| compound | symmetry | case | method | remark | result | observed |
|---|---|---|---|---|---|---|
| a free-standing (001) film of 6 cation layers cut from monoclinic (P21/c) Hf0.5Zr0.5O2 | - | Hf and Zr in alternate planes, with 1 NH3 taken up on each face per 27 Å² cell | r²SCAN on r²SCAN+rVV10 geometries | not checked against measurements | surface energy (mean of both faces, relative to the crystal and free NH3 at 0 K) 0.84 J/m2; energy relative to the bulk monoclinic (P21/c) phase and free NH3 at 0 K 231.9 meV per cation; energy of the crystal that it was cut from relative to the bulk monoclinic (P21/c) phase 0.3 meV per cation; energy change from the bare film (per NH3 taken up, negative if favorable) -1.383 eV | - |
| Cu | Fm-3m | (210) surface, unreconstructed, vicinal to (110) | LDA on rescaled PBEsol geometries | not checked against measurements | surface energy 2.17 J/m2 | Cu (Fm-3m): mean surface energy 1.65 J/m² (solid-vapor) |
| m-ZrO2 (-111) slab in vacuum (P21/c, 5 cation layers) | - | with 3 H2O taken up on each face per 44 Å² cell | LDA on r²SCAN+rVV10 geometries | the same calculation in r2SCAN+rVV10 missed its lab check | surface energy (mean of both faces, relative to the crystal and free H2O at 0 K) -0.38 J/m2; energy change from the bare film (per H2O taken up, negative if favorable) -1.547 eV | - |
| free-standing (100) slab of antipolar orthorhombic (Pbca) HfO2 with 6 cation layers | - | indexed on a 10.0 × 5.2 × 5.0 Å cell, with 2 × (O replaced by NH) on each face per 26 Å² cell | LDA on r²SCAN+rVV10 geometries | not checked against measurements | surface energy (mean of both faces, relative to the crystal and free NH3 and H2O at 0 K) 3.06 J/m2; energy relative to the bulk monoclinic (P21/c) phase and free NH3 and H2O at 0 K 866.5 meV per cation; energy of the crystal that it was cut from relative to the bulk monoclinic (P21/c) phase 28.9 meV per cation; energy change from the bare film (per O replaced by NH, taking up NH3 and giving off H2O, negative if favorable) 0.734 eV | - |
| MoSi2 (molybdenum disilicide) | I4/mmm | (103) slab, axes: 3.2 × 3.2 × 7.9 Å | r²SCAN+rVV10//rev-vdW-DF2 | not checked against measurements | surface energy 2.69 J/m2 | - |
| Ir (iridium) | Fm-3m | (701) slab, unreconstructed, vicinal to (100) | RPBE on rescaled PBEsol geometries | not checked against measurements | surface energy 2.73 J/m2 | - |
| TiSi2 (titanium disilicide) | Fddd | (110) slab, outer planes as cut: Ti2/Si2/Si2/Ti2 at depths of 0.0/0.7/1.4/2.1 Å, axes: 4.8 × 8.3 × 8.5 Å | r²SCAN+rVV10//rev-vdW-DF2 | not checked against measurements | surface energy (at mid-range chemical potentials) 2.88 J/m2 | - |
| substrate-free film of 3 cation layers cut parallel to (0001) from a wurtzite-type AlN crystal (P63mc) | - | 2×2 cell, with 3 × (F⁻ added on the positive face and H⁺ added on the negative face) per 33 Å² cell | LDA on r²SCAN+rVV10 geometries | not checked against measurements | surface energy (mean of both faces, relative to the crystal and free HF at 0 K) -0.12 J/m2; energy relative to the bulk wurtzite (P63mc) phase and free HF at 0 K -41.5 meV per cation | - |
| freestanding (111)-oriented brookite (Pbca) TiO2 film 3 cation layers thick | - | indexed on a 9.2 × 5.4 × 5.1 Å cell, bare | LDA on r²SCAN+rVV10 geometries | not checked against measurements | surface energy (mean of both faces) 1.10 J/m2; magnitude of the difference between its faces' vacuum levels 0.00 eV | - |
| ScSi (scandium monosilicide) | Cmcm | (021) slab, outer planes as cut: Sc/Si/Si/Sc at depths of 0.0/1.1/1.6/2.8 Å, axes: 4.0 × 9.9 × 3.7 Å | r²SCAN+rVV10//rev-vdW-DF2 | not checked against measurements | surface energy 2.15 J/m2 | - |